Simulation summary

| Compound | Space group | Case | Theory | Remark | Result | observed |
|---|---|---|---|---|---|---|
| Gd3Te2Se | P-3m1 | - | r2SCAN | not the ground state | ΔH<sub>f</sub> -1.68 eV/atom | - |
| CuPt-type Ga<sub>2</sub>AsSb | - | +3% biaxial strain parallel to (0001) | MS2 | doubtful: the gap is so narrow that the bands may be crossed or inverted | theoretical bandgap 0.05 eV | unstrained GaAs0.5Sb0.5 (alloy, F-43m): band gap = 0.81 eV |
| ZnSnSbBi | R3m, no. 160 | - | PET-OMat-S (machine-learned potential) | - | ΔH<sub>f</sub> 0.05 eV/atom | - |
| Sc<sub>2</sub>Ba<sub>2</sub>AsP | Imma, no. 74 | - | r2SCAN | - | ΔH<sub>f</sub> -1.11 eV/atom | - |
| Ti<sub>2</sub>Hf<sub>2</sub>P | P-3m1, no. 164 | - | PBEsol | doubtful: the average over energy may be far from the value at the Fermi level itself, and can even change the other way | average DOS within approximately ±0.2 eV of the Fermi level 1.009 states/eV per atom | - |
| Cs2SiH6 | Fm-3m | - | PBEsol | - | cell volume per atom 16.1 Å3/atom | - |
| GaBiO<sub>2</sub>S | P4mm, no. 99 | - | PBEsol on HSE06 bands + spin-orbit coupling | - | directionally averaged electron mobility at 300 K 114.1 cm2/V·s; ab-plane electron mobility μ<sub>e</sub> at T = 300 K 118.4 cm2/V·s; electron mobility along the c axis at 300 K 105.6 cm2/V·s; 300 K hole mobility μ<sub>p</sub>, avg. over crystal directions 23.29 cm2/V·s; in-plane (ab) hole mobility at 300 K 28.12 cm2/V·s; out-of-plane (c-axis) hole mobility at 300 K 13.62 cm2/V·s | - |
| Cu<sub>3</sub>Ni<sub>2</sub>Zr | Cmmm, no. 65 | - | vdW-DF2 | - | average DOS within approximately ±0.4 eV of the Fermi level 0.697 states/eV per atom | - |
| CaIrSn | P4/nmm | +1.5% biaxial strain in the (001) plane | PET-OMat-S (machine-learned potential) | - | lowest zone-centre optic mode frequency (negative when imaginary) 76.18 cm^-1 | - |
| SnSi6C | Pm | -1.5% biaxial strain in the (100) plane | r2SCAN | - | cell length a 6.155 Å; b 3.621 Å; unit-cell parameter c 6.502 Å; calculated density 3.429 g/cm^3; mean distance to the closest neighbouring atom 2.149 Å; shortest Sn nearest-neighbour distance 2.536 Å | - |
| AlZr<sub>2</sub> | I4/mcm, no. 140 | - | HSE06 | without LO-TO splitting | highest optical phonon frequency at Γ 363 cm^-1 | - |
| zinc-blende AlP | F-43m | +1.5% shear strain between [110] and [001] | r2SCAN | - | theoretical bandgap 1.86 eV | unstrained AlP (F-43m): band gap = 2.45 eV (300 K, indirect) |
| Sc3Ni2Zn | P4/mmm | - | PBEsol | without LO-TO splitting | highest optical phonon frequency at Γ 271 cm^-1 | - |
| Al<sub>2</sub>Ti | Pmmn, no. 59 | - | PBEsol | - | average DOS within approximately ±0.2 eV of the Fermi level 0.704 states/eV per atom; intraband plasma frequency ω<sub>p</sub> (isotropic average) 5.309 eV; directionally averaged resistivity–mean free path product 9.732 10⁻¹⁶ Ω m² | - |
| hexagonal Sb<sub>2</sub>Te | - | - | rVV10 | - | lowest zone-centre optic mode frequency (negative when imaginary) 25.68 cm^-1 | - |
| NbZnF<sub>6</sub> | P312, no. 149 | at 10 GPa | LDA | - | cell volume per atom 10.7 Å3/atom | - |
| In<sub>3</sub>ScN<sub>4</sub> | P-43m, no. 215 | - | SevenNet-0 (machine-learned potential) | - | frequency of the highest optical mode at Γ in the computed cell 582.4 cm^-1; mixing energy relative to InN and ScN in the F-43m structure 2.798 meV/atom | - |
| Al<sub>4</sub>CdP<sub>4</sub>Te | R3m, no. 160 | - | HSE06 | - | cell volume per atom 22.7 Å3/atom | - |
| ThCs<sub>2</sub>Cl<sub>4</sub>IBr | Cm, no. 8 | - | r2SCAN | without LO-TO splitting | highest optical phonon frequency at Γ 283 cm^-1 | - |
| AlLa<sub>2</sub>SrN | P4/mmm, no. 123 | - | HSE06 | - | cell volume per atom 27.1 Å3/atom | - |
| ZnMgO<sub>2</sub> | R3m, no. 160 | at 10 GPa | PBEsol | without LO-TO splitting | highest optical phonon frequency at Γ 594 cm^-1 | - |
| Ni<sub>2</sub>ScCaAs<sub>2</sub> | P-3m1, no. 164 | with the lattice vectors of CaYNi<sub>2</sub>As<sub>2</sub> | PBEsol | - | phonon-limited basal-plane resistivity at 300 K 21.48 μΩ·cm; electron-phonon mass enhancement parameter λ 0.353; 300 K electron mean free path 6.136 nm | - |
| Al<sub>2</sub>W | Cmcm, no. 63 | at 1.5 GPa | HSE06 | without LO-TO splitting | highest optical phonon frequency at Γ 439 cm^-1 | - |
| NiV | P2<sub>1</sub>/m, no. 11 | under uniaxial strain of +0.8% in the [010] direction | PBEsol | without LO-TO splitting | highest optical phonon frequency at Γ 298 cm^-1 | - |
| isoferroplatinum (Pt<sub>3</sub>Fe) | - | +0.8% biaxial strain parallel to (001) | MEAM (force field) | not the ground state | lowest zone-centre optic mode frequency (negative when imaginary) 119.0 cm^-1 | - |
| MoVF<sub>6</sub> | R-3, no. 148 | - | PBEsol | - | bulk modulus K 26 GPa | - |
| Ga<sub>6</sub>AuLa | P4/mmm, no. 123 | - | PBEsol | without LO-TO splitting | highest optical phonon frequency at Γ 256 cm^-1 | - |
| CuBiOTe | P4/nmm | -0.75% uniaxial strain along [100] | PET-MAD-S 1.6 (machine-learned potential) | - | strain energy per atom 0.338 meV/atom; uniaxial stress (+ tensile, − compressive) -0.737 GPa | - |
| CuSiPS | R3m, no. 160 | - | r2SCAN | - | cell volume per atom 17.7 Å3/atom | - |
| RbKTl2Cl4 | P2/m | - | PBEsol | - | low-frequency dielectric constant 11.4 | - |
| Li2TlBiI4Br2 | P1 | - | r2SCAN | - | lowest zone-centre optic mode frequency (negative when imaginary) 27.14 cm^-1; average ε<sub>∞</sub> 4.377; directionally averaged long-wavelength refractive index 2.092 | - |
| NiRhSc<sub>2</sub> | P4/mmm, no. 123 | with the lattice vectors of Sc<sub>2</sub>RhPd | PBEsol | without LO-TO splitting | highest optical phonon frequency at Γ 275 cm^-1 | - |